First-principles data

compound & symmetry & case & theory & e²Qq/h of ¹¹⁵In [MHz] & local spin population from Voronoi analysis [electrons] \\
\hline
bixbyite indium oxide & Ia$\bar{3}$ & Ti$_\text{In}$–N$_\text{O}$ center, charge +3, spin 1/2, on the In site with 6 O at a mean 2.19 Å, about C1 symmetry, nucleus: In with 5 O at 2.11 to 2.18 Å, 2.63 Å from the atom with the most spin & r²SCAN on HSE06 geometries & 273 & 0.010 \\